Calculated properties

| Crystal | Symmetry | Method | Result |
|---|---|---|---|
| CdZn(CO₃)₂ | R-3 | r²SCAN | ρ_calc 4.77 g/cm3; energy relative to competing phases -1 meV atom⁻¹; E_coh per atom 5.02 eV per atom |
| DyFeCo₃Ga | P2/m | r²SCAN | ρ_calc 8.85 g/cm3; energy relative to competing phases 57 meV atom⁻¹; density of states at the Fermi level 0.55 per eV per atom |